{"formula": "gas-phase reaction Al(SiCl3)Cl2 → AlCl2 + SiCl3", "xc": "a collision-limit estimate on ωB97M(2)//PBE0-D3(BJ)", "remark": "not checked against measurements", "log10 of an upper bound on the high-pressure rate constant in s⁻¹ at 200 °C": -13.8, "log10 of an upper bound on the high-pressure rate constant in s⁻¹ at 300 °C": -8.2, "log10 of an upper bound on the high-pressure rate constant in s⁻¹ at 400 °C": -4.2}
{"formula": "CNH on Cu(111)", "xc": "r²SCAN+rVV10//rev-vdW-DF2", "remark": "the same calculation in rev-vdW-DF2 missed its lab check", "formation energy w.r.t. CH4(g) + NH3(g) + H2(g) [eV]": 2.82}
{"formula": "the gas-phase ion-pair formation e⁻ + W(CF3)Cl5 → W(CF3)Cl4⁺ + Cl⁻ + e⁻", "xc": "PBE0-D3(BJ)//ωB97X-D3(BJ)", "remark": "not checked against measurements", "thermodynamic threshold (T = 0 K) [eV]": 7.09}
{"formula": "a-Al2O3 (7.2 OH/nm²)", "case": "inhibitor layer of N,N-dimethylaniline (bound by PhNMe2 → PhNMe2*), in-plane cell area 1.11 nm²", "xc": "HSE06-D3(BJ)//r²SCAN+rVV10", "remark": "r2SCAN+rVV10 missed its lab check on layers' densities and losses; another form might fill its gaps; one patch of a glass that a learned potential made; the slab has a lower form; this layer may not form", "incremental reaction energy per molecule from 0 to 0.9 molecules per nm² [eV]": -1.43}
{"formula": "α-quartz SiO2", "sg": "P3_221, no. 154", "case": "B_Si–Mg_Si complex, charge -2, spin 1/2, about C1 symmetry, nucleus: Si with 4 O at 1.59 to 1.63 Å, 3.09 Å from the atom with the most spin", "xc": "HSE06 hybrid DFT", "remark": "the isotropic part lacks core polarization", "²⁹Si principal hyperfine coupling constant (smallest in magnitude) [MHz]": 1.42, "median-magnitude eigenvalue of A(²⁹Si) [MHz]": 2.73, "largest-magnitude principal value of the ²⁹Si hyperfine tensor [MHz]": 3.02}
{"formula": "SiOCN glass (H atomic fraction 11%, model stoichiometry Si40O40N18C10H14)", "case": "one triplet O2 molecule, energetically preferred site in one glass model, centered 2.92 Å from the nearest atom of the unperturbed network, closest approach O–H at 2.56 Å", "xc": "r²SCAN on r²SCAN+rVV10 geometries", "remark": "not checked against measurements; the glass is a bond-switching model; the search can miss sites where the gas takes an electron or reacts", "insertion energy (from the gas phase, negative when bound) [eV]": -0.12}
{"formula": "HfO2:Nd (Pca2₁, 18.8% cation-site substitution, 4.69% of O sites vacant for charge balance)", "case": "mechanically free, single Hf26Nd6O61 SQS, monodomain, long axis as 1, polarization as 3, sign of P taken from the fluorite reference", "xc": "DFT (PBEsol)", "remark": "not checked against measurements; the polar phase is strongly distorted", "second-order elastic constant C11 [GPa]": 342, "second-order elastic constant C22 [GPa]": 352, "second-order elastic constant C33 [GPa]": 351, "second-order elastic constant C23 [GPa]": 131, "second-order elastic constant C13 [GPa]": 118, "second-order elastic constant C12 [GPa]": 131}
{"formula": "wurtzite GaN alloyed with Sc at 8.33% of the cation sites", "case": "(0001)-oriented film at 0% epitaxial strain, biaxial, one Ga44Sc4N48 special quasirandom structure, uniform switching through the hexagonal layered (h-BN-type) phase", "xc": "r2SCAN meta-GGA", "remark": "the same calculation in r2SCAN+rVV10 missed its lab check; real films switch at far lower fields", "forward intrinsic coercive field (maximum-slope estimate from the switching path) [MV/cm]": 40.6, "theoretical intrinsic coercivity from the steepest slope of the polarization-reversal path, backward [MV/cm]": 40.7}
{"formula": "H-terminated Si(001)-(2×1) under +3.0% biaxial strain", "case": "neutral As atom on Si's site, in-plane supercell area 2.51 nm²", "xc": "RPBE//r²SCAN+rVV10", "remark": "r2SCAN+rVV10 missed its lab check", "E_seg(9→1), top layer, negative = favourable [eV]": 0.22, "ΔE(9→2), negative when favorable [eV]": -0.07, "ΔE_seg (L9 → L3, trough site between dimer rows), <0 favourable [eV]": 0.07, "third-layer segregation energy under a dimer row, referenced to the ninth layer, negative if favourable [eV]": -0.11, "E_seg(9→4), inter-row site, negative = favourable [eV]": 0.06, "E(layer 4, under a dimer row) − E(layer 9) [eV]": -0.04}
{"formula": "gas-phase oxidative addition Ir(hfac)(CO) + SiH4 → IrH(SiH3)(hfac)(CO)", "case": "hfac: hexafluoroacetylacetonate", "xc": "PBE0-D3(BJ)//ωB97X-D3(BJ)", "remark": "the same calculation in ωB97M-V missed its lab check on transition metals' reaction enthalpies", "298 K reaction enthalpy [kJ mol⁻¹]": -256.4}
{"formula": "elementary step COOH* + * → CO* + OH* on W(110)", "xc": "RPBE//rev-vdW-DF2", "remark": "not checked against measurements", "ΔE of reaction with adsorbates at infinite separation [eV]": -0.98}
{"formula": "amorphous InGaZnO4 (cooled at 270 K/ps)", "case": "O atom (bonded to 1 In, 2 Ga and 1 Zn; to 1 In, 1 Ga and 1 Zn without the defect; 2.36 Å from the defect) at an O vacancy holding two H (charge +2; as one H on metal and a hydroxyl; the missing O was bonded to 2 In, 1 Ga and 1 Zn; nearest metals Ga at 1.7 Å, Zn at 2.2 Å, In at 2.3 Å, In at 2.3 Å and In at 3.7 Å)", "xc": "LAK on r²SCAN geometries", "remark": "such values missed their lab check; a learned potential made the glass; the sign means little, as η is near 1", "electric quadrupole coupling constant C_Q of the O-17 nucleus [MHz]": 1.19}
{"formula": "gaseous Nb(NtBu)(NEt2)", "case": "name: (tert-butylimido)(diethylamido)niobium", "xc": "ωB97M-V//ωB97X-D3(BJ)", "remark": "not checked against measurements; a ground state's spin is unsure; spin-contaminated", "EA_v [eV]": 0.63, "electron affinity (adiabatic) [eV]": 0.80, "vertical detachment energy of the anion [eV]": 0.88}
{"formula": "organosilicate glass (SiCOH) with 25% of the bridging O atoms replaced by CH2 (Si32C16O48H32 supercell)", "case": "reaction Si-C + HCl → Si-Cl + H-C of one molecule with one Si-C bond, one bond selected for low ETS, r = 1.87 Å, θ(Si–C–X) = 108°/108°/120°, nearest neighbors of attacked Si: 2 O and 2 C, of leaving C: 2 H and 2 Si", "xc": "r²SCAN on r²SCAN+rVV10 geometries", "remark": "the same calculation in r2SCAN+rVV10 missed its lab check on reaction energies; the glass is a bond-switching model", "energy of the product minus that of the free molecule plus the empty glass [eV]": 0.24}
{"formula": "a-In–Ga–Zn–O with cation ratio In:Ga:Zn = 1:1:2", "case": "O atom (bonded to 2 In and 2 Zn; 2.81 Å from the defect) at interstitial H (charge -1; as H on metal; nearest metals Zn at 1.7 Å, In at 2.0 Å, Zn at 2.5 Å, Ga at 3.1 Å and Zn at 3.1 Å)", "xc": "r2SCAN meta-GGA", "remark": "such values missed their lab check; a learned potential made the glass; usually not the lowest form at this charge", "electric quadrupole coupling constant C_Q of the O-17 nucleus [MHz]": 0.85, "asymmetry ηQ of the quadrupole coupling tensor": 0.86}
{"formula": "SiOH* → OH* + Si* step on the Si-terminated Mo3Si(110) slab", "xc": "RPBE//rev-vdW-DF2", "activation barrier relative to the adsorbed reactant [eV]": 0.57}
{"formula": "pristine C54-TiSi2(001)", "case": "reaction Ru(chd)(CO)3 → Ru(CO)3* + chd* (with further changes of bonds; Ru(chd)(CO)3 = tricarbonyl(1,3-cyclohexadiene)ruthenium), lateral cell area 1.57 nm², under 10 Pa of gas", "xc": "transition-state theory on optB88-vdW//r²SCAN+rVV10", "remark": "r2SCAN+rVV10 missed its lab check on sticking probabilities; a lower path may exist; includes a rearrangement of the surface; other bonds change too; the adsorbed molecule has a nearly broken bond; the product can fall back, so it assumes a further step that takes 1 s; the slab has a lower form", "log10 of the net rate per site in s⁻¹ at 150 °C, for this reaction in the absence of competing ones": -0.6, "log10 of the net rate per site in s⁻¹ at 250 °C, for this reaction in the absence of competing ones": 0.0, "log10 of the net rate per site in s⁻¹ at 350 °C, for this reaction in the absence of competing ones": 0.4, "log10 of the net rate per site in s⁻¹ at 450 °C, for this reaction in the absence of competing ones": 0.7}
{"formula": "the reaction CH3C(O)CHC(CH2)O* → CH3CCHC(CH2)O* + O* on Al/Co-terminated CoAl(110)", "xc": "harmonic transition-state theory on RPBE//rev-vdW-DF2", "remark": "the program warned about an electronic state", "log10 k_fwd (s⁻¹) at 200 °C": 3.9, "log10 k_fwd (s⁻¹) at 300 °C": 5.5, "log10 k_fwd (s⁻¹) at 400 °C": 6.7, "log10 kb (s⁻¹ per site, unit coverages) at 300 °C": 3.1}
{"formula": "a-In–Ga–Zn–O with cation ratio In:Ga:Zn = 3:1:2", "case": "O atom (bonded to 3 In and 1 Ga at 2.04 to 2.22 Å), melt-quench model no. 3, without defects", "xc": "LAK on r²SCAN geometries", "remark": "such values missed their lab check; a learned potential made the glass", "electric quadrupole coupling constant C_Q of the O-17 nucleus [MHz]": -2.24}
{"formula": "gaseous FeH(CO)2⁻", "case": "triplet, anion of: dicarbonylhydridoiron", "xc": "ωB97X-D3(BJ)", "Hirshfeld charge of the iron atom [e]": -0.12, "Hirshfeld charge of the hydrogen atom [e]": -0.26, "stockholder (Hirshfeld) charge on each carbon monoxide ligand [e]": -0.31, "Hirshfeld spin on Fe": 2.53, "Hirshfeld spin on H": 0.02, "Hirshfeld-integrated spin density on each CO fragment": -0.27}
{"formula": "amorphous InGaO_x (In/Ga = 1/1)", "case": "O atom (bonded to 3 In at 2.07 to 2.28 Å), melt-quench model no. 2, without defects", "xc": "r2SCAN meta-GGA", "remark": "such values missed their lab check; a learned potential made the glass", "electric quadrupole coupling constant C_Q of the O-17 nucleus [MHz]": 4.01, "asymmetry ηQ of the quadrupole coupling tensor": 0.44}
{"formula": "gas-phase oxidative addition IrCp(CO) + SiH2Cl2 → Ir(SiH2Cl)CpCl(CO)", "xc": "PW6B95-D3(BJ)//ωB97X-D3(BJ)", "remark": "the same calculation in ωB97M-V missed its lab check on activation energies; a lower saddle may exist; strong spin-orbit coupling is left out", "ΔH‡(298 K) relative to separated reactants on the triplet surface [kJ mol⁻¹]": 14.2}
{"formula": "aqueous Ge–Ge bond scission in the Ge model cluster Ge(OH)3–GeH3 by HF", "case": "1 M etchant, 3 more waters treated explicitly, associative channel, distinct from the lowest-lying path found", "xc": "LC-ωPBE-D3(BJ)/SMD//B3LYP-D4", "remark": "this method missed its lab check; ωB97M-V's barriers for Ge and SiGe are far above those from measured etch rates", "ΔG‡ at 25 °C (maximum rise in G from the reactants or any prior minimum) [kJ mol⁻¹]": 179.1}
{"formula": "decomposition of surface-bound CHNH2 to surface-bound CHNH and hydrogen adatom on Ru(0001)", "xc": "RPBE//rev-vdW-DF2", "remark": "not checked against measurements", "ΔE of reaction with adsorbates at infinite separation [eV]": -0.37}
{"formula": "β-Si3N4(0001) (6.0 NH2/nm², 6.0 NH/nm²)", "case": "surface N atom (bonded to 2 H and 2 Si; donating 2 H bonds to N; 1.4 Å below the adsorbate-free surface's top heavy atom) beside the adsorbed product of the step N-MoF5* + N2H4 → N-MoF4(NHNH2)* + HF (earlier: MoF6 binds at N-H and loses F as HF), surface concentration Γ = 0.67 nm⁻²", "xc": "r²SCAN on r²SCAN+rVV10 geometries", "remark": "the product may have lower forms", "ground-state Bader charge of N [e]": -1.80, "Bader atomic charge q(N) in the core-hole final state, hole charge counted [e]": -1.55}
{"formula": "glassy In2O3", "case": "In atom (neighbours O at 2.09, 2.13, 2.15, 2.19, 2.24 and 2.47 Å; nearest metal In at 3.27 Å; 5.08 Å from the defect) at an O vacancy (charge +1; the missing O was bonded to 4 In; nearest metals In at 2.0 Å, In at 2.3 Å, In at 2.4 Å, In at 2.8 Å and In at 4.0 Å)", "xc": "LAK on r²SCAN geometries", "remark": "a learned potential made the glass; it may ionize in a larger cell; this form is never the stable one in HSE06", "l = 0 component of the spin population in the atom's PAW augmentation sphere [electrons]": 0.003, "p-orbital spin population in the atom's PAW sphere [electrons]": 0.003, "nd↑ − nd↓ in the atom's PAW sphere [electrons]": 0.002}
{"formula": "gas-phase reaction [ZnCl(OMe)]2 → 2 ZnCl(OMe)", "xc": "PBE0-D3(BJ)", "remark": "not checked against measurements", "dissociation enthalpy (T = 298 K) [kJ mol⁻¹]": 182.3, "reaction entropy at 298 K and 1 bar [J/(mol K)]": 170}
{"formula": "a-In–Ga–Zn–O with cation ratio In:Ga:Zn = 1:4:1", "case": "In atom (neighbours O at 2.08, 2.11, 2.14, 2.15 and 2.23 Å; nearest metal Ga at 3.08 Å; 2.6 Å from the defect) at an O vacancy (charge +1; the missing O was bonded to 3 In and 1 Ga; nearest metals Ga at 1.9 Å, In at 2.3 Å, In at 2.6 Å, In at 2.6 Å and Ga at 3.2 Å)", "xc": "LAK on r²SCAN geometries", "remark": "a learned potential made the glass; this form is never the stable one in HSE06", "l = 0 component of the spin population in the atom's PAW augmentation sphere [electrons]": 0.005, "p-orbital spin population in the atom's PAW sphere [electrons]": -0.001, "nd↑ − nd↓ in the atom's PAW sphere [electrons]": 0.000}
{"formula": "reaction RuH* + H* → Ru* + H2* on Ru/Si-terminated CsCl-type RuSi(110)", "xc": "r²SCAN+rVV10//rev-vdW-DF2", "remark": "the same calculation in rev-vdW-DF2 missed its lab check; a lower path, on which other bonds change too, may exist", "Ea relative to separately adsorbed reactants [eV]": 1.21}
{"formula": "amorphous In-Zn oxide (In:Zn = 5:1)", "case": "In atom (bonded to 6 O at 2.13 to 2.34 Å), defect-free, quenched sample 2", "xc": "r2SCAN meta-GGA", "remark": "such values missed their lab check, which had only other elements; a learned potential made the glass", "¹¹⁵In nuclear quadrupole coupling constant (C_Q) [MHz]": -98, "asymmetry ηQ of the quadrupole coupling tensor": 0.70}
{"formula": "amorphous InGaO_x (In/Ga = 2/1)", "case": "In atom (bonded to 6 O; 3.64 Å from the defect) at an O vacancy holding one H (charge -1; as H on metal; the missing O was bonded to 3 In and 1 Ga; nearest metals In at 1.7 Å, Ga at 2.2 Å, In at 2.2 Å, Ga at 2.5 Å and Ga at 3.5 Å)", "xc": "HSE06 on r²SCAN geometries", "remark": "such values missed their lab check, which had only other elements; a learned potential made the glass; metals trap two of the electrons, and in HSE06 such forms are almost never as stable as charge +1", "¹¹⁵In nuclear quadrupole coupling constant (C_Q) [MHz]": -85}
{"formula": "zinc-blende BP", "sg": "F-43m", "case": "Ge on P's site, charge -1", "xc": "HSE06 (partly with r²SCAN force constants) + T-matrix", "remark": "not checked against measurements", "phonon-scattering resonance frequency f_res [THz]": 5.6}